| compound | space group | system | functional | ionization energy [eV] |
|---|---|---|---|---|
| Sb8Se3S9 | P-1 | (001)-oriented surface, Se-terminated, with S, 2 Sb, 2 S and 2 S beneath, from the bulk band edges | r2SCAN+rVV10 | 5.50 |
| Ba2Ta6O21Te2 | C2/m | (001)-oriented surface, terminated by half a plane of O, with Ba beneath, from the bulk band edges | DFT-HSE06 | 6.75 |
| Bi2EuO4I | P4/mmm | (102)-oriented surface, O-terminated, with O and EuBi2I beneath, from the bulk band edges | DFT-r2SCAN | 5.82 |
| natrotantite (Ta4Na2O11) | - | (01-12)-oriented surface, terminated by 0.5 Na (out of NaO), with O, 2 O, Ta, O, Ta, O, Ta, 2 O, O, NaO and TaO beneath, from the bulk band edges | DFT-HSE06 | 8.49 |